Simulation summary

compound	symmetry	system	functional	remark	result
minyulite (KAl2(PO4)2(OH)·4H2O)	-	(010) surface plane, outermost layer O, subsurface H, O (out of OH), H (out of OH) and O, from the bulk band edges	HSE06	-	electron affinity χ 1.3 eV
(Lu0.65Sc0.35)2Si2O7	#12	random substitutional alloy	r2SCAN	-	ΔEf -3.5 eV/atom
C12H12CdI2N6(010)	#2	outermost layer H, subsurface C and NH2, from the bulk band edges	r2SCAN+rVV10	-	ionisation energy 5.2 eV
Lu3Ga5O12 garnet	-	point defect Ga_{Lu}, growth conditions giving the lowest defect formation energy	r2SCAN with HSE06 band edges	further charges may be stable	midgap formation energy 1.75 eV
orthorhombic YF3	#62	interstitial silver (Ag_{i}) diffusion, 1+ charge state	r2SCAN	-	migration energy (Em) parallel to [0 1 0] 0.60 eV; upper-bound estimate of the three-dimensional migration energy barrier 1.16 eV
zircon-type HfSiO4	-	Si_{Hf}–V_{Hf} center	HSE06	Si_Hf–v_Hf(-4) may not be converged	charge-state transition level (2-/4-) referenced to the VBM 1.90 eV; charge-state transition level (2-/4-) under the CBM 5.34 eV
Sc6InS4(130)	#63	outermost layer half a layer of In, subsurface Sc	r2SCAN	-	mean in-plane tensile surface stress 1.5 N/m
ZnBeSi2N4	I-4	N vacancy	r2SCAN with HSE06 band edges	further charges may be stable	unpaired electron number in the q = +3 state 0.00; unpaired electron number in the q = +1 state 0.00; unpaired electron number in the q = 0 state 1; unpaired electron number in the q = -1 state 0.00
La2MgZnS5(010)	#36	outermost layer S, subsurface Mg, from the bulk band edges	r2SCAN	-	electron affinity χ 4.2 eV
BaAl2O4	P6322	O vacancy, site 2c at 1/3 2/3 0.25, in the growth that favours it most	r2SCAN with HSE06 band edges	further charges may be stable; The perfect crystal gains by a distortion that a defect or a carrier set off in another calculation, so it is probably unstable at 0 K, and these numbers are for the undistorted form	midgap formation energy 0.42 eV
4H-SiC	-	substitutional vanadium on the silicon site complexed with a native carbon interstitial	HSE06	at or just beyond a band edge in HSE06	charge-state transition level (-/2-) referenced to the VBM 3.23 eV; charge-state transition level (-/2-) under the CBM -0.09 eV
CaCo2Ge2	#139	-	r2SCAN	-	total magnetic moment per atom 0.0 μ_B/atom